First-principles data

[r2SCAN+rVV10] HNMe2 adsorbed on β-Si3N4(0001) with 6.0 Si-H and 6.0 NH per nm², coverage 0.67 per nm², intact (remark: not checked against measurements): electronic adsorption energy ΔE_ads, exothermic negative = -0.50 eV
[rev-vdW-DF2] WOF adsorbed on Si-terminated tetragonal WSi2(112) precovered with 9.6 O per nm², 1.24 nm² cell (remark: this method missed its lab check on clean surfaces; the surface itself rearranges; the layer rearranges into a higher form than its reference, and a lower one may exist; the layer has a lower arrangement that the search missed; the search may have missed a lower arrangement of the layer; may include a further rebuilding of the surface): adsorbate binding energy (negative = attractive) = -5.80 eV